Calculated properties

With DFT-r2SCAN, we obtain for Sc2PdPt2Zn (space group Ibam) an avg. Bader charge (Sc) of 1.69 e, an avg. Bader charge (Pd) of -0.45 e, an avg. Bader charge (Pt) of -1.63 e and an avg. Bader charge (Zn) of 0.33 e.